* W(110) + 1.2 N/nm² (adsorbed on the bare surface), 0.85 nm² slab cell: r2SCAN+rVV10 (remark: from a provisional projection) mean N-W ICOHP (added N bonded to 3 W) -5.48 eV, mean N-W bond order ICOBI (added N bonded to 3 W) 0.77